Simulation summary

With RPBE on rescaled r²SCAN geometries, we obtain for a free-standing 1.18 nm thick (111) film of Mo (space group Im-3m, No. 229) (13 atomic layers, with 5.8 F atoms/nm² adsorbed in an ordered layer on the top face, 300 K, current along [1-21]) (remark: not checked against measurements) a width-normalized ballistic conductance at ΔE_F = -0.2 eV of 6.76 G₀/nm, a width-normalized ballistic conductance at ΔE_F = -0.1 eV of 7.12 G₀/nm, a width-normalized ballistic conductance at ΔE_F = +0.1 eV of 6.90 G₀/nm and a width-normalized ballistic conductance at ΔE_F = +0.2 eV of 5.08 G₀/nm.
Calculations on a free-standing 1.23 nm thick (100) film of Ni2Si (space group Pnma, No. 62) (30 atomic layers, both faces Ni-terminated and cut 0.63 Å above the next Ni layer, 300 K, current along [010]) with PBEsol on rescaled r²SCAN geometries (remark: not checked against measurements) yield a ballistic-limit G/W of 8.33 G₀/nm, a ballistic conductance per unit area of 0.524 ×10¹⁵ S/m², a specific ballistic conductance (G/A) divided by its bulk value of 0.793 and a conductivity relative to bulk at the same constant relaxation time of 0.578.
Calculations on a free-standing 0.43 nm thick (10-10) film of Al3Cu2 (space group P-3m1, No. 164) (4 atomic layers, both faces Al-terminated, 300 K, current along [1-210]) with PBEsol on rescaled r²SCAN geometries (remark: not checked against measurements) yield a width-normalized ballistic conductance at ΔE_F = -0.2 eV of 6.91 G₀/nm, a width-normalized ballistic conductance at ΔE_F = -0.1 eV of 6.87 G₀/nm, a width-normalized ballistic conductance at ΔE_F = +0.1 eV of 6.43 G₀/nm and a width-normalized ballistic conductance at ΔE_F = +0.2 eV of 5.51 G₀/nm.
With r2SCAN, we obtain for a free-standing 0.65 nm thick (110) film of Ru2Al3 (space group I4/mmm) (3 atomic layers, 300 K, current along [1-1-1]) (remark: not checked against measurements) a ballistic-limit G/W of 4.70 G₀/nm, a ballistic conductance per unit area of 0.558 ×10¹⁵ S/m², a specific ballistic conductance (G/A) divided by its bulk value of 1.71 and a conductivity relative to bulk at the same constant relaxation time of 1.51.
With RPBE on rescaled r²SCAN geometries, we obtain for a free-standing 0.46 nm thick (0001) film of Ti (space group P63/mmc, No. 194) (2 atomic layers, 300 K, current along [11-20]) (remark: not checked against measurements) a width-normalized ballistic conductance at ΔE_F = -0.2 eV of 4.76 G₀/nm, a width-normalized ballistic conductance at ΔE_F = -0.1 eV of 4.28 G₀/nm, a width-normalized ballistic conductance at ΔE_F = +0.1 eV of 3.51 G₀/nm and a width-normalized ballistic conductance at ΔE_F = +0.2 eV of 4.94 G₀/nm.
With r2SCAN, we obtain for a free-standing 1.76 nm thick (101) film of SiTa2 (space group I4/mcm, No. 140) (27 atomic layers, both faces Ta-terminated and cut 0.34 Å above the next Si layer, 300 K, current along [1-1-1]) (remark: not checked against measurements) a width-normalized ballistic conductance at ΔE_F = -0.2 eV of 5.79 G₀/nm, a width-normalized ballistic conductance at ΔE_F = -0.1 eV of 5.26 G₀/nm, a width-normalized ballistic conductance at ΔE_F = +0.1 eV of 5.37 G₀/nm and a width-normalized ballistic conductance at ΔE_F = +0.2 eV of 6.59 G₀/nm.
With RPBE on rescaled r²SCAN geometries, we obtain for a free-standing 2.95 nm thick (001) film of NbAs (space group I41md) (20 atomic layers, unlike faces with the top one Nb-terminated, 300 K, current along the less conductive in-plane <100> axis) (remark: not checked against measurements) a width-normalized ballistic conductance at ΔE_F = -0.2 eV of 12.0 G₀/nm, a width-normalized ballistic conductance at ΔE_F = -0.1 eV of 10.1 G₀/nm, a width-normalized ballistic conductance at ΔE_F = +0.1 eV of 5.75 G₀/nm and a width-normalized ballistic conductance at ΔE_F = +0.2 eV of 7.02 G₀/nm.
With PBEsol on rescaled r²SCAN geometries, we obtain for a free-standing 0.7 nm thick (100) film of Ru2Si (space group Pnma) (16 atomic layers, both faces Ru-terminated and cut 0.18 Å above the next Si layer, 300 K, current along [010]) (remark: not checked against measurements; functionals differ widely on its moments) a ballistic-limit G/W of 7.14 G₀/nm, a ballistic conductance per unit area of 0.791 ×10¹⁵ S/m², a specific ballistic conductance (G/A) divided by its bulk value of 1.05 and a conductivity relative to bulk at the same constant relaxation time of 0.780.
Calculations on a free-standing 1.3 nm thick (110) film of Al3Sc (space group Pm-3m, No. 221) (9 atomic layers, both faces Al-terminated, with 4.2 H atoms/nm² adsorbed in an ordered layer on the top face, 300 K, current along [001]) with RPBE on rescaled r²SCAN geometries (remark: not checked against measurements) yield a ballistic-limit G/W of 9.45 G₀/nm, a ballistic conductance per unit area of 0.557 ×10¹⁵ S/m², a specific ballistic conductance (G/A) divided by its bulk value of 0.969, a conductivity relative to bulk at the same constant relaxation time of 0.669 and a G_bal/G_bal,clean along the same crystal direction of 0.915.
With RPBE on rescaled r²SCAN geometries, we obtain for a free-standing 0.52 nm thick (0001) film of Al3Pd2 (space group P-3m1, No. 164) (5 atomic layers, both faces Al-terminated and cut 1.02 Å above the next Pd layer, 300 K, current along [1-100]) (remark: not checked against measurements) a ballistic-limit G/W of 4.71 G₀/nm, a ballistic conductance per unit area of 0.698 ×10¹⁵ S/m², a specific ballistic conductance (G/A) divided by its bulk value of 1.25 and a conductivity relative to bulk at the same constant relaxation time of 1.27.
With RPBE on rescaled r²SCAN geometries, we obtain for a free-standing 1.82 nm thick (111) film of AlOs (space group Pm-3m, No. 221) (21 atomic layers, both faces Al-terminated, 300 K, current along [10-1]) (remark: not checked against measurements) a ballistic-limit G/W of 18.9 G₀/nm, a ballistic conductance per unit area of 0.799 ×10¹⁵ S/m², a specific ballistic conductance (G/A) divided by its bulk value of 0.599 and a conductivity relative to bulk at the same constant relaxation time of 0.316.
Calculations on a free-standing 1.88 nm thick (101) film of Al3Hf (space group I4/mmm, No. 139) (D022 structure, 21 atomic layers, both faces Al-terminated and cut 0.90 Å above the next Al layer, 300 K, current along [1-1-1]) with PBEsol + non-self-consistent spin-orbit coupling on rescaled r²SCAN geometries (remark: not checked against measurements; partly reconstructed from the ideal cut) yield a width-normalized ballistic conductance at ΔE_F = -0.2 eV of 10.6 G₀/nm, a width-normalized ballistic conductance at ΔE_F = -0.1 eV of 9.98 G₀/nm, a width-normalized ballistic conductance at ΔE_F = +0.1 eV of 8.13 G₀/nm and a width-normalized ballistic conductance at ΔE_F = +0.2 eV of 7.44 G₀/nm.
With RPBE on rescaled r²SCAN geometries, we obtain for a free-standing 3.02 nm thick (0001) film of MoP (space group P-6m2, No. 187) (19 atomic layers, both faces Mo-terminated, with 5.5 F atoms/nm² adsorbed in an ordered layer on the top face, 300 K, current along [11-20]) (remark: not checked against measurements) a width-normalized ballistic conductance at ΔE_F = -0.2 eV of 21.0 G₀/nm, a width-normalized ballistic conductance at ΔE_F = -0.1 eV of 21.3 G₀/nm, a width-normalized ballistic conductance at ΔE_F = +0.1 eV of 20.6 G₀/nm and a width-normalized ballistic conductance at ΔE_F = +0.2 eV of 20.5 G₀/nm.
With RPBE on rescaled r²SCAN geometries, we obtain for a free-standing 1.31 nm thick (0001) film of TaSi2 (space group P6222) (6 atomic layers, 300 K, current along [10-10]) (remark: not checked against measurements) a ballistic-limit G/W of 9.64 G₀/nm, a ballistic conductance per unit area of 0.564 ×10¹⁵ S/m², a specific ballistic conductance (G/A) divided by its bulk value of 1.60 and a conductivity relative to bulk at the same constant relaxation time of 1.18.
With PBEsol + non-self-consistent spin-orbit coupling on rescaled r²SCAN geometries, we obtain for a free-standing 3.01 nm thick (11-20) film of Os (space group P63/mmc, No. 194) (22 atomic layers, 300 K, current along [1-100]) (remark: not checked against measurements; functionals differ widely on its moments) a width-normalized ballistic conductance at ΔE_F = -0.2 eV of 20.7 G₀/nm, a width-normalized ballistic conductance at ΔE_F = -0.1 eV of 21.0 G₀/nm, a width-normalized ballistic conductance at ΔE_F = +0.1 eV of 19.9 G₀/nm and a width-normalized ballistic conductance at ΔE_F = +0.2 eV of 19.8 G₀/nm.
With PBEsol on rescaled r²SCAN geometries, we obtain for a free-standing 1.1 nm thick (100) film of Al2Cu (space group I4/mcm, No. 140) (11 atomic layers, both faces Al-terminated and cut 1.09 Å above the next Al layer, with 3.5 Cl atoms/nm² adsorbed in an ordered layer on the top face, 300 K, current along [001]) (remark: not checked against measurements; partly reconstructed from the ideal cut) a width-normalized ballistic conductance at ΔE_F = -0.2 eV of 12.6 G₀/nm, a width-normalized ballistic conductance at ΔE_F = -0.1 eV of 12.8 G₀/nm, a width-normalized ballistic conductance at ΔE_F = +0.1 eV of 11.1 G₀/nm and a width-normalized ballistic conductance at ΔE_F = +0.2 eV of 10.7 G₀/nm.